First-principles data

compound, symmetry, functional, volume per atom [Å³ per atom]
rhombohedral sodium hexafluorotantalate, "R-3m, #166", DFT-PBEsol, 16.5
cubic MgBe3Se4, "P-43m, #215", DFT-r2SCAN, 19.4